Within r²SCAN+U, Ba2MnNbO6 (C2/c) is found to have a formation energy of -3.00 eV/atom. MoAlSb (I4mm) was studied in DFT-r2SCAN, where its formation energy equals -0.15 eV/atom. NaCoNbS3 (P21/m) was studied in DFT-r2SCAN, where its formation energy equals -1.09 eV/atom. Within DFT-r2SCAN, TiAgZn2 (Fm-3m) is found to have a formation energy of -0.08 eV/atom. Ti3Zn4Al2 (C2/m) was studied in DFT-r2SCAN, where its formation energy equals -0.32 eV/atom. La2PtN2 (I4/mmm) was studied in DFT-r2SCAN, where its formation energy equals -1.44 eV/atom. Within r²SCAN+rVV10, ZnInBr3 (P1) is found to have a formation energy of -0.88 eV/atom. Within DFT-r2SCAN, HfZrNi2Ge4 (P4mm) is found to have a formation energy of -0.55 eV/atom.